Calculated properties

Compound  Symmetry  System  Functional  Remark  Result
Al₂As₃B  No. 156  uniaxial strain ε = -0.5% along [0001]  N12  -  strain energy Es 0.286 meV per atom; tension-positive uniaxial stress -0.906 GPa
Cs₂PbS₄Zn₂  No. 12  -  BLYP  -  calculated Eg 1.64 eV
Mg3BN3  P4/mmm  -3% biaxial strain in the (001) plane, other dimensions held  PBEsol  -  strain energy Es 19.96 meV per atom; direction-averaged in-plane stress σip (positive for tension) -10.66 GPa
HfSe₂  No. 61  -  r2SCAN  -  atomic volume 22.7 A^3/atom
Ba4O3  P-43m  -  MACE-MPA-0+D3(BJ) (machine-learned potential)  -  E_f -2.19 eV atom⁻¹
CHfNb₂  No. 65  -  PBEsol  -  lowest optical phonon frequency at Γ (imaginary shown as negative) 119.8 cm^-1
Rb2ZrF6  Fm-3m  -  PBEsol  -  lowest optical phonon frequency at Γ (imaginary shown as negative) -60.72 cm^-1; average ε∞ 2.087; zero-frequency electronic refractive index (directional average) 1.445; birefringence (ne − no) 0.000
Cd₃Se₄TeZn₂  No. 8  -  r2SCAN  -  atomic volume 27.4 A^3/atom
CGe₂Sn₃  No. 119  -  PBEsol  without LO-TO splitting  maximum zone-center phonon frequency (no LO-TO splitting) 438 cm^-1
CaPb₂SnTe₄  No. 123  -  mBEEF  -  atomic volume 33.6 A^3/atom
Pt2Rh  I4/mmm  -  PBEsol  -  basal-plane ρe-ph at 300 K 8.935 uOhm cm; c-axis resistivity due to electron-phonon scattering at 300 K 9.527 uOhm cm; electron-phonon mass enhancement parameter λ 0.553; 300 K electron mean free path 4.463 nm
CuLaS₃Sn  No. 11  (001) plane strained biaxially by +1%  HSE06  -  calculated Eg 1.97 eV